## InAsO3 (R3m)
DFT (r2SCAN) results
dimensionless Fröhlich coupling strength for electrons: 1.52
polaron binding energy E_pol (electron): 98 meV
polaron mass for electrons: 0.65 m0
Fröhlich polaron coupling constant for holes: 3.43
polaron binding energy Ep (holes): 227 meV
polaron-renormalised hole mass: 5.4 m0

## Ho₃LaS₆ (P2₁/m)
DFT (r2SCAN) results
dimensionless Fröhlich coupling strength for electrons: 1.59
polaron binding energy E_pol (electron): 61 meV
polaron mass for electrons: 0.97 m0
Fröhlich polaron coupling constant for holes: 1.59
polaron binding energy Ep (holes): 60 meV
polaron-renormalised hole mass: 0.90 m0

## AlCaN₃Si (P2₁)
DFT (r2SCAN) results
dimensionless Fröhlich coupling strength for electrons: 1.92
polaron binding energy E_pol (electron): 164 meV
polaron mass for electrons: 1.7 m0
Fröhlich polaron coupling constant for holes: 2.59
polaron binding energy Ep (holes): 221 meV
polaron-renormalised hole mass: 3.4 m0

## 3R-CuLaO₂
DFT (r2SCAN) results
dimensionless Fröhlich coupling strength for electrons: 2.23
polaron binding energy E_pol (electron): 103 meV
polaron mass for electrons: 1.3 m0
effective LO phonon energy ħω_LO: 45 meV